compound, system, functional, remark, reactive adsorption energy relative to the gas-phase molecule (negative = exothermic) [eV]
"1,3-dimethylimidazol-2-ylidene adsorbed on hydroxylated anatase TiO2(001), with 4.7 terminal OH per nm²", "coverage 0.78 per nm², reacted: C5H9N2 (with H from the surface, unbound)", RPBE-D3//r²SCAN+rVV10, not checked against measurements; the real surface's reconstruction is left out; other products may be lower, -2.30
HCOOH adsorbed on amorphous HfO2 with 6.7 OH per nm², "coverage 0.84 per nm², reacted: split into CHO2 (on Hf) and H (on O), 1 O-H bond opened", RPBE-D3//r²SCAN+rVV10, "not checked against measurements; one small patch, and a learned potential made the glass; other products may be lower", -0.78
CF on the Ru(0001) surface covered by one monolayer of H occupying fcc threefold hollows, "coverage 0.99 per nm², reacted: CHF (with H from the surface, on Ru)", rev-vdW-DF2, not checked against measurements; other products may be lower, -4.17
NF3 adsorbed on amorphous SiO2 functionalized with Si-CH3 groups at 4.1 per nm², "coverage 0.69 per nm², reacted: split into CH3NF2 (with CH3 from the surface, unbound) and F (on Si), 1 F-N bond opened", r²SCAN+rVV10, "not checked against measurements; one small patch, and a learned potential made the glass; other products may be lower", -3.46
MoO2Cl2(ads) on clean Ir(111), "coverage 0.98 per nm², reacted: split into MoO2Cl (on Ir) and Cl (on Ir), 1 Mo-Cl bond opened", vdW-DF2, the same calculation in r2SCAN+rVV10 missed its lab check; other products may be lower, -1.21
"ClF3 adsorption on Si0.5Ge0.5(100), each dimer OH-terminated at Si and H-terminated at Ge, in an alternating (zigzag) arrangement along the row", "coverage 0.82 per nm², reacted: split into Cl (on Si) and 3 × F (on Si), 3 Cl-F bonds opened", ωB97M-V//r²SCAN+rVV10, not checked against measurements; one random arrangement of the alloy; other products may be lower, -12.06
TiI4 adsorbed on Cl-terminated Si(100)-(2×1) with one Cl per dimer atom, "coverage 0.85 per nm², reacted: split into TiClI3 (with Cl from the surface, unbound) and I (on Si), 1 I-Ti bond opened", HSE06-D3//r²SCAN+rVV10, not checked against measurements; other products may be lower, -0.82
TiCl4 on GaN(10-10) capped by one F per surface Ga and one H per surface N, "coverage 1.01 per nm², reacted: split into TiFCl3 (with F from the surface, on F) and Cl (on Ga), 1 Ti-Cl bond opened", ωB97M-V//r²SCAN+rVV10, not checked against measurements; other products may be lower, -1.80
NH2 on θ-TaN(0001) carrying a complete NH overlayer in the lattice sites of the next N layer, "coverage 1.12 per nm², reacted: NH3 (with H from the surface, unbound)", rev-vdW-DF2, not checked against measurements; an idealized termination; other products may be lower, -1.93
W(CO)6 adsorbed at the a-Si3N4 surface with 4.3 nm⁻² NH2 and 4.3 nm⁻² NH, "coverage 0.86 per nm², reacted: 1 of its C on 1 N, 1 of its O on 1 Si, inserted into a surface bond, and in the surface 1 Si-N bond opened", ωB97M-V//r²SCAN+rVV10, "not checked against measurements; one small patch, and a learned potential made the glass; the surface is metastable, as it has a lower form; other products may be lower", -0.99
SiCl4 on AlN(0001) with F:top-Al = 3:4, "coverage 1.00 per nm², reacted: split into SiCl3 (on F) and Cl (on Al), 1 Si-Cl bond opened", HSE06-D3//r²SCAN+rVV10, not checked against measurements; the slab has an unscreened polarization field; other products may be lower, -1.86
TaCl5(ads) on clean W(110), "coverage 0.88 per nm², reacted: split into TaCl4 (on W) and Cl (on W), 1 Ta-Cl bond opened", vdW-DF2, the same calculation in r2SCAN+rVV10 missed its lab check; other products may be lower, -3.51
"EtSH adsorbed on hydroxylated wurtzite ZnO(10-10), with 3.0 terminal OH, 3.0 bridging OH and 3.0 H2O per nm²", "coverage 0.75 per nm², reacted: split into C2H5S (on Zn) and OH2 (with OH from the surface, unbound), 1 S-H bond opened", ωB97M-V//r²SCAN+rVV10, not checked against measurements; other products may be lower, -0.84
"GaMe3 adsorbed on Ge(100)-(2×1), with one H on each dimer atom", "coverage 0.78 per nm², reacted: split into GaC2H6 (on Ge) and CH3 (on Ge), 1 Ga-C bond opened", ωB97M-V//r²SCAN+rVV10, not checked against measurements; other products may be lower, -0.62
NF3 adsorbed on bare amorphous InGaZnO4, "coverage 0.86 per nm², reacted: split into NO (with O from the surface, on O), F (on In and Zn) and 2 × F (on Ga), 3 F-N bonds opened", RPBE-D3//r²SCAN+rVV10, "not checked against measurements; one small patch, and a learned potential made the glass; other products may be lower", -5.47
"BuNH2 adsorbed on TiN(111), with a full layer of O in the places of the next N, and H on one O in three", "coverage 1.08 per nm², reacted: C4H12N (with H from the surface, unbound)", rev-vdW-DF2, not checked against measurements; an idealized termination; other products may be lower, -1.15
SiMe3(NEt2) adsorbed on bare RuO2(110), "coverage 0.85 per nm², reacted: split into SiC6H16N (on O) and CH3 (on Ru), 1 Si-C bond opened", vdW-DF2, the same calculation in r2SCAN+rVV10 missed its lab check; other products may be lower, -2.39
SiMe2(NMe2)2 adsorbed on bare Ta(110), "coverage 0.81 per nm², reacted: split into SiC4H12N (on Ta), C2H5N (on Ta) and H (on Ta), 1 Si-N and 1 C-H bonds opened", rev-vdW-DF2, the same calculation in r2SCAN+rVV10 missed its lab check; other products may be lower, -3.91
acetic acid adsorbed on bare bixbyite In2O3(111), "coverage 0.56 per nm², reacted: split into C2H3O2 (on In) and H (on O), 1 O-H bond opened", rev-vdW-DF2//r²SCAN+rVV10, other products may be lower, -2.27
SiMe2Cl2 adsorbed on bare α-Al2O3(0001), "coverage 0.73 per nm², reacted: split into SiC2H6Cl (on O) and Cl (on Al), 1 Si-Cl bond opened", ωB97M-V//r²SCAN+rVV10, not checked against measurements; other products may be lower, -2.18
B2H6 on the clean bixbyite Y2O3(111) surface, "coverage 0.52 per nm², reacted: split into BH4 (on Y) and BH2 (on O), 2 B-H bonds opened", r²SCAN+rVV10, not checked against measurements; other products may be lower, -2.82
HCOOH adsorbed on the clean β-Ga2O3(010) surface, "coverage 0.73 per nm², reacted: split into CHO2 (on Ga) and H (on O), 1 O-H bond opened", HSE06-D3//r²SCAN+rVV10, "the surface is metastable, as it has a lower form; other products may be lower", -3.25
SiCl4 adsorbed on a bare InP(110) slab, "coverage 0.68 per nm², reacted: split into SiCl3 (on P) and Cl (on In), 1 Si-Cl bond opened", ωB97M-V//r²SCAN+rVV10, the same calculation in r2SCAN+rVV10 missed its lab check; other products may be lower, -1.61
BCl3 adsorbed on the clean β-Mo2N(001) surface, "coverage 0.69 per nm², reacted: split into B (on Mo) and 3 × Cl (on Mo), 3 B-Cl bonds opened", rev-vdW-DF2, "the same calculation in r2SCAN+rVV10 missed its lab check; the surface is metastable, as it has a lower form; other products may be lower", -5.14